First-principles data

clean Cu(111) surface, reaction [I]* + HfCp(NMe2)3 → NMe2* + [I]Hf(C5H5)(NMe2)2 (HfCp(NMe2)3 = (cyclopentadienyl)tris(dimethylamido)hafnium) at a full inhibitor layer of iodoethane (bound by EtI → C2H5* + I*; 2.7 per nm²), supercell area 1.48 nm², p_gas = 10 Pa by transition-state theory on r²SCAN+rVV10 (remark: not checked against measurements; from a constrained structure, not a true saddle; with estimated vibrations) → log10 A (s⁻¹), reaction from the adsorbed state, 250 °C 12.7, decadic logarithm of the rate coefficient in s⁻¹ for reaction out of the adsorbed state at 250 °C -4.9
methyl-functionalized amorphous SiO2 (model of SiOCH) with 2.8 Si-CH3/nm² and 1.4 OH/nm², reaction CF3COOH → O2CCF3* + H* (opening one of the surface's Si-O bonds), supercell area 1.45 nm², p_gas = 10 Pa by transition-state theory on r²SCAN+rVV10 (remark: this method missed its lab check on sticking probabilities; one patch of a glass that a learned potential made; the slab may have a lower form; with estimated vibrations) → log10 A (s⁻¹), reaction from the adsorbed state, 250 °C 12.2, decadic logarithm of the rate coefficient in s⁻¹ for reaction out of the adsorbed state at 250 °C -3.3
clean Ru(0001) surface, reaction RuCpEt(CO)2 → Ru(C5H5)Et(CO)* + CO* (RuCpEt(CO)2 = dicarbonyl(cyclopentadienyl)(ethyl)ruthenium) at a full inhibitor layer of acetic acid (bound by AcOH → C2H3O2* + ½ H2; 7.6 per nm²), less one molecule per cell,, supercell area 1.57 nm², p_gas = 10 Pa by transition-state theory on r²SCAN+rVV10 (remark: not checked against measurements; a structure isn't fully relaxed; from a constrained structure, not a true saddle; with estimated vibrations) → log10 A (s⁻¹), reaction from the adsorbed state, 250 °C 11.1, decadic logarithm of the rate coefficient in s⁻¹ for reaction out of the adsorbed state at 250 °C -11.6
clean W(110) surface, reaction [Cl]* + Hf(NMe2)4 → NMe2* + [Cl]Hf(NMe2)3 (Hf(NMe2)4 = tetrakis(dimethylamido)hafnium) at a full inhibitor layer of chlorotrimethylsilane (bound by SiMe3Cl → SiC3H9* + Cl*; 2.0 per nm²), supercell area 1.48 nm², p_gas = 10 Pa by transition-state theory on r²SCAN+rVV10 (remark: not checked against measurements; from a constrained structure, not a true saddle; with estimated vibrations) → log10 A (s⁻¹), reaction from the adsorbed state, 250 °C 8.5, decadic logarithm of the rate coefficient in s⁻¹ for reaction out of the adsorbed state at 250 °C -2.5
hydroxylated monoclinic ZrO2(-111), with 4.5 bridging OH per nm², carrying the product of O-H* + MoO2Cl2 → O-MoO2Cl* + HCl, reaction MoO2Cl* + H2 → MoHOCl(OH)*, supercell area 1.33 nm², p_gas = 10 Pa by transition-state theory on r²SCAN+rVV10 (remark: not checked against measurements; the precursor's own reaction is doubtful; with estimated vibrations) → log10 A (s⁻¹), reaction from the adsorbed state, 250 °C 11.5, decadic logarithm of the rate coefficient in s⁻¹ for reaction out of the adsorbed state at 250 °C -4.7
amorphous Al2O3 with 7.2 OH per nm², reaction O-[C3H7Cl2Si]* + MoO2Cl2 → O-MoOCl2(O[C3H7Cl2Si])* at a full inhibitor layer of trichloro(propyl)silane (bound by Si(nPr)Cl3 + H* → SiC3H7Cl2* + HCl; 2.7 per nm²), less one molecule per cell,, 1.11 nm² cell, gas at 10 Pa by transition-state theory on r²SCAN+rVV10 (remark: not checked against measurements; from a constrained structure, not a true saddle; one patch of a glass that a learned potential made; the slab has a lower form; with estimated vibrations) → log10 A (s⁻¹), reaction from the adsorbed state, 400 °C 13.2, decadic logarithm of the rate coefficient in s⁻¹ for reaction out of the adsorbed state at 400 °C 5.2
amorphous Si3N4 with 4.3 NH2 and 4.3 NH per nm², reaction [C2H3O2]* + MoO2(acac)2 → acac* + [C2H3O2]MoO2(acac) (MoO2(acac)2 = bis(acetylacetonato)dioxomolybdenum) at a full inhibitor layer of acetic acid (bound by AcOH + NH2* → C2H3O2* + NH3; 4.3 per nm²), 1.16 nm² cell, gas at 10 Pa by transition-state theory on r²SCAN+rVV10 (remark: not checked against measurements; a higher saddle may lie on the way; from a constrained structure, not a true saddle; its edge-sharing tetrahedra may be unusually reactive; one patch of a glass that a learned potential made; the slab has a lower form; with estimated vibrations) → log10 A (s⁻¹), reaction from the adsorbed state, 250 °C 10.4, decadic logarithm of the rate coefficient in s⁻¹ for reaction out of the adsorbed state at 250 °C -18.1
amorphous HfO2 with 6.7 OH/nm², reaction O-H* + HfI4 → O-HfI3* + HI at a full inhibitor layer of butanethiol (bound by BuSH + OH* → C4H9S* + H2O; 3.3 per nm²), supercell area 1.19 nm², p_gas = 10 Pa by transition-state theory on r²SCAN+rVV10 (remark: not checked against measurements; one patch of a glass that a learned potential made; with estimated vibrations) → log10 A (s⁻¹), reaction from the adsorbed state, 250 °C 13.1, decadic logarithm of the rate coefficient in s⁻¹ for reaction out of the adsorbed state at 250 °C -1.1
W native oxide, modeled as a-WO3 with 4.1 OH/nm², reaction RuCpEt(CO)2 → Ru(C5H5)(CO)2* + Et* (RuCpEt(CO)2 = dicarbonyl(cyclopentadienyl)(ethyl)ruthenium), supercell area 1.46 nm², p_gas = 10 Pa by transition-state theory on r²SCAN+rVV10 (remark: this method missed its lab check on sticking probabilities; from a constrained structure, not a true saddle; one patch of a glass that a learned potential made; with estimated vibrations) → log10 A (s⁻¹), reaction from the adsorbed state, 250 °C 13.2, decadic logarithm of the rate coefficient in s⁻¹ for reaction out of the adsorbed state at 250 °C 5.1
bare TiN(100) slab, reaction Mo(NtBu)2(NMe2)2 → Mo(NtBu)2(NMe2)* + NMe2* (Mo(NtBu)2(NMe2)2 = bis(tert-butylimido)bis(dimethylamido)molybdenum) at a full inhibitor layer of trimethoxy(propyl)silane (bound by Si(nPr)(OMe)3 → SiC5H13O2* + CH3O*; 1.7 per nm²), supercell area 1.78 nm², p_gas = 10 Pa by transition-state theory on r²SCAN+rVV10 (remark: not checked against measurements; its electronic state is in doubt; with estimated vibrations) → log10 A (s⁻¹), reaction from the adsorbed state, 250 °C 8.6, decadic logarithm of the rate coefficient in s⁻¹ for reaction out of the adsorbed state at 250 °C -10.7
clean Mo(110) surface, reaction MoCp2H2 → MoH(C5H5)2* + H* (MoCp2H2 = bis(cyclopentadienyl)dihydridomolybdenum) at a full inhibitor layer of (dimethylamino)trimethylsilane (bound by SiMe3(NMe2) → SiC5H14N* + ½ H2; 2.0 per nm²), supercell area 1.54 nm², p_gas = 10 Pa by transition-state theory on r²SCAN+rVV10 (remark: not checked against measurements; from a constrained structure, not a true saddle; the inhibitors move aside, over an unknown barrier; the top may be a constrained point on the way into the layer; with estimated vibrations) → log10 A (s⁻¹), reaction from the adsorbed state, 250 °C 12.1, decadic logarithm of the rate coefficient in s⁻¹ for reaction out of the adsorbed state at 250 °C 3.6